Computed values

## ordered InSe0.5S0.5, 2D form, in-plane strain: +2.4%, biaxial
PET-OMat-S (machine-learned potential) results
remark: without LO-TO splitting
highest optical phonon frequency at Γ: 241 1/cm

## LaAl2Ge2 (lanthanum aluminum germanide) (P-3m1, no. 164), +0.75% (0001) biaxial strain
PET-MAD-S 1.6 (machine-learned potential) results
remark: without LO-TO splitting
highest optical phonon frequency at Γ: 286 1/cm